DFT results

Compound, Case, Theory, Remark, Binding energy (positive if bound) relative to interstitial F 6.5 Å into the Si0.75Ge0.25 (Fermi level at the VBM of Si0.75Ge0.25) [eV], Binding energy (positive if bound) relative to interstitial F 6.5 Å into the Si0.75Ge0.25 (Fermi level at mid-gap of Si0.75Ge0.25) [eV], Binding energy (positive if bound) relative to interstitial F 6.5 Å into the Si0.75Ge0.25 (Fermi level at the CBM of Si0.75Ge0.25) [eV]
an O vacancy with added F near the interface of HfO2/SiO2 on Si0.75Ge0.25(001) strained to Si, "0.1 Å into the amorphous SiO2 from interface 1, the upper (001) face of Si0.75Ge0.25 against SiO2", HSE06 hybrid DFT, one site in one model; not checked against measurements, 1.41, 1.41, 1.62